Within MACE-MPA-0 (machine-learned potential), B3AlNP3 (space group No. 38) is found to have a G_Hill of 71.49 GPa, a Hill Young's modulus E_H of 178.1 GPa, a ν (Hill average) of 0.246, an empirical-model Hv of 10.79 GPa, a longitudinal wave speed c_L in a polycrystal of 8.562 km/s and an isotropic aggregate V_S of 4.970 km/s.
Within DFT-PBEsol, the point defect V_Rb[0] (7-fold site) in ZnRb2P2Se6 (space group No. 2) (44 atoms per supercell) is found to have a largest atomic shift in the host crystal of 0.430 angstrom.